Calculated properties

Bi3 Mn1 Rh1 (space group Cmmm) by TM -> magnetic moment 0.82 μ_B/atom
Co2 Mo1 Ni1 (space group I-4m2) by LDA -> magnetic moment 0.26 μ_B/atom